Simulation summary

Task: estimate the AM05 result for monoclinic AlIn₅Sb₆ [Cm, #8] (remark: doubtful: it includes the strain energy of another functional's geometry).
Answer: ΔE_f -0.09 eV/atom

Q: What does HSE06@PBE give for an isolated sheet of Sb₂S₃ (antimony sulfide)?
A: The calculated smallest valence-to-conduction band gap at the same k-point is 1.888 eV.

Task: estimate the DFT (PBEsol) result for orthorhombic Sn₂CdPb₃S₆ [Cmmm, #65].
Answer: average volume per atom 24.0 Å³/atom

Task: estimate the DFT (PBE) result for orthorhombic Zr₂HfGeSe₈ [Pmm2, #25].
Answer: theoretical density 4.979 g/cm^3, average nearest-neighbor distance 2.593 Å, a 3.730 Å, cell length b 5.296 Å, lattice parameter c 17.99 Å and avg. NN distance at the Se site (2 neighbors) 2.625 Å

Task: estimate the PBE+D3(BJ) result for hexagonal VSSe [P6₃mc, #186].
Answer: ΔE_f -0.84 eV/atom

Q: What does SevenNet-l3i5 (machine-learned potential) give for tetragonal RhRuCr₆N₂ [P4/mmm, #123]?
A: The frequency of the lowest Γ-point optical mode (negative values denote imaginary frequencies) is -214.6 cm-1.

Task: estimate the SevenNet-l3i5 (machine-learned potential) result for BaCoOSe [Cmcm].
Answer: bulk modulus K 40 GPa

Task: estimate the DFT (PBEsol) result for orthorhombic CuLiCl₂ [Pmn2₁, #31].
Answer: frequency of the lowest Γ-point optical mode (negative values denote imaginary frequencies) 40.57 cm-1 and relative permittivity ε_r (electronic contribution, averaged over directions) 3.586

Q: What does DFT (PBEsol) give for tetragonal TaSbO₅ [I4mm, #107] (under an applied pressure of 8 GPa) (remark: doubtful)?
A: The hole conductivity effective mass (directional harmonic mean) is 1.436 mₑ.

Task: estimate the PET-OMAD-S (machine-learned potential) result for SbGaS2Te [Imm2] (at 3 GPa).
Answer: average volume per atom 25.9 Å³/atom

Task: estimate the DFT (PBEsol) result for orthorhombic Al₄GaInAs₆ [C222, #21] ((001)-plane biaxial strain: +2.4%, cell clamped out of plane).
Answer: calculated energy band gap 0.78 eV

Q: What does rigid-ion Morse (force field) give for tetragonal BTO [P4mm, #99] (uniaxial strain ε = +2% along [100]) (remark: doubtful)?
A: The strain energy E_s is 1.991 meV per atom and the longitudinal stress in uniaxial tension (+) or compression (−) is 2.441 GPa.